Calculated properties

intermetallic Mn3Fe4 (100) surface (C2/m), thickness t = 8.0 Å
functional: HISS
remark: doubtful: it includes the strain energy of another functional's geometry
surface energy: 0.70 J/m2

intermetallic PdNi4 (100) surface (C2/m), thickness t = 7.2 Å
functional: PBEsol+SOC
surface energy: 2.27 J/m2

potassium barium antimonide KBaSb (P6_3/mmc), (11-20) surface plane, thickness t = 8.9 Å
functional: GGA-PBEsol
surface energy: 0.46 J/m2

rubidium thallium fluoride RbTl2F7 (Cmmm), (100) surface plane, thickness t = 6.9 Å
functional: GGA-PBEsol
surface energy: 0.26 J/m2

Zn2SiF8 (010) surface (C2/m), thickness t = 9.7 Å
functional: r²SCAN
surface energy: 0.58 J/m2

theta-Al2O3 (C2/m), (100) surface, 5.7 Å film
functional: MACE-MPA-0 (machine-learned potential)
surface energy: 0.58 J/m2
observed: Al2O3 (phase not stated): mean surface energy 0.905 J/m² (face)

halite (sodium chloride), (001) surface plane, thickness t = 5.6 Å
functional: MS2
surface energy: 0.18 J/m2
observed: surface energy 0.3 J/m² ((001) face, extrapolated to 0 K, cleavage or contact angle)

intermetallic La3CoBi (100) surface (I4/mcm), thickness t = 11.2 Å
functional: HSE
remark: doubtful: it includes the strain energy of another functional's geometry
surface energy: 0.79 J/m2

ordered Mg0.75Zn0.25Ga (100) surface (Immm), thickness t = 4.5 Å
functional: HSE
remark: doubtful: it includes the strain energy of another functional's geometry
surface energy: 0.64 J/m2

intermetallic Pt5Ni4 (001) surface (C2/m), thickness t = 15.1 Å
functional: PET-OMat-S (machine-learned potential)
surface energy: 1.91 J/m2

iron germanide Fe3Ge (Fm-3m), (110) surface plane, thickness t = 8.0 Å
functional: PBEsol+SOC
remark: doubtful: it includes the strain energy of another functional's geometry
surface energy: 2.22 J/m2

Hg3SSe2 (Cmc21), (100) surface, 6.4 Å film
functional: r²SCAN
surface energy: 0.19 J/m2

V7Cr (I4/mmm), (100) surface, 6.2 Å film
functional: r²SCAN
surface energy: 2.78 J/m2

ordered Mg0.5Zn0.5Pd (110) surface (P4/mmm), thickness t = 6.2 Å
functional: GGA-PBEsol
surface energy: 1.41 J/m2

francium platinum hydride Fr2PtH2 (I4/mmm), (100) surface plane, thickness t = 8.8 Å
functional: r²SCAN
surface energy: 0.40 J/m2

intermetallic WCr2 (001) surface (I4/mmm), thickness t = 13.2 Å
functional: GGA-PBEsol
surface energy: 3.78 J/m2

Sr3YZn4 (P4/mmm), (110) surface, 5.3 Å film
functional: r²SCAN
surface energy: 0.67 J/m2

calcium hafnium vanadium oxide CaHfV2O8 (I-4m2), (100) surface plane, thickness t = 10.5 Å
functional: r²SCAN
surface energy: 0.55 J/m2

intermetallic Ti4WCo3 (110) surface (P4/mmm), thickness t = 6.4 Å
functional: r²SCAN
surface energy: 2.32 J/m2

Ti4AgAl5 (P4/mmm), (110) surface, 6.0 Å film
functional: HSE
remark: doubtful: it includes the strain energy of another functional's geometry
surface energy: 1.79 J/m2

EuCl2 (Pnma), (010) surface, 8.8 Å film
functional: MACE-MPA-0 (machine-learned potential)
surface energy: 0.09 J/m2

intermetallic Ru4FeGa5 (110) surface (P4/mmm), thickness t = 4.2 Å
functional: MACE-MPA-0 (machine-learned potential)
surface energy: 1.42 J/m2

CdZn2S2Te (P3m1), (11-20) surface, 6.1 Å film
functional: HSE
surface energy: 0.32 J/m2

intermetallic Ti3MoCu2 (110) surface (P4/mmm), thickness t = 6.7 Å
functional: HSE
remark: doubtful: it includes the strain energy of another functional's geometry
surface energy: 2.12 J/m2